| Formula | Space group | System | Functional | Result |
|---|---|---|---|---|
| MnFe3 | C2/m, #12 | uniaxially strained by +1.5% along [001] | DFT (PBE) | longest Fe bond length in the first coordination shell 2.539 Å; mean lateral strain ε_lat -0.244 % |
| RhCo | P63/mmc | - | PW91 | density of states within about 0.4 eV of the Fermi energy 1.359 states/eV per atom; degree of spin polarisation around E_F -19.00 %; maximum spin magnetic moment on a single atom 1.792 Bohr magnetons |